DFT results

According to PET-OMAD-S (machine-learned potential), tetragonal ZnCdS2 (P-4m2, tetragonal) has a V/N of 21.8 Å3/atom.
At the LDA level, rhombohedral Ge3Sn (R3m, rhombohedral) shows a V/N of 25.0 Å3/atom.